LaAsTe(100)/SnO(001) interface
functional: r2SCAN+rVV10
separation work: 0.452 J m⁻²
d_min (film–substrate): 3.47 angstrom
dipole-induced potential shift at the interface: -1.36 eV

chromium iron arsenide (Cr₃FeAs₄) in P2/m, No. 10
functional: r²SCAN
cell volume per atom: 16.6 Å3/atom

SrCl₂(111)/MgMoN₂(0001) interface
functional: r2SCAN+rVV10
separation work: 0.424 J m⁻²
d_min (film–substrate): 2.51 angstrom
dipole-induced potential shift at the interface: -0.650 eV

Ag(110)/CuAlTe₂(110) interface
functional: r2SCAN+rVV10
d_min (film–substrate): 2.68 angstrom
dipole-induced potential shift at the interface: -0.534 eV

TiNBr/WS₂ bilayer
functional: r2SCAN+rVV10 with HSE06 band edges
remark: this method failed a lab check: barrier for holes
valence band step from TiNBr to WS₂: 1.09 eV

Fm-3m KCl(100) on Cmcm KCuO2(010)
functional: r2SCAN+rVV10
separation work: 0.257 J m⁻²
d_min (film–substrate): 2.84 angstrom
dipole-induced potential shift at the interface: 1.39 eV

HfN(100)/Ti₄O₅(001) interface
functional: r2SCAN+rVV10
separation work: 1.81 J m⁻²
d_min (film–substrate): 2.14 angstrom
contact potential difference (CPD): 0.141 eV

P-4m2 Ga2AsP(100) [zincblende (110)] on Cm ScAl3N4(010) [wurtzite (11-20)]
functional: r2SCAN+rVV10
separation work: 1.28 J m⁻²
d_min (film–substrate): 1.78 angstrom
dipole-induced potential shift at the interface: 1.39 eV

Fe5Ni6Ge in P4/mmm
functional: r²SCAN
bulk modulus B: 188 GPa

CaHfSi₂O₇ in C2, No. 5
functional: r²SCAN
bulk modulus B: 152 GPa

t-HfO₂(001) covered by Au(111)
functional: r2SCAN+rVV10 with HSE06 band edges
remark: this method failed a lab check: a barrier's change between two metals on one substrate
n-type barrier height: 2.24 eV
p-type barrier height: 4.06 eV
experiment: Au on HfO2: Schottky barrier for electrons = 3.7 eV (ALD film on (100) Si, internal photoemission)

Co₂Al₉(001)/LaPd₃(100) interface, fit 2
functional: r2SCAN+rVV10
separation work: 4.67 J m⁻²
d_min (film–substrate): 2.53 angstrom
contact potential difference (CPD): -0.768 eV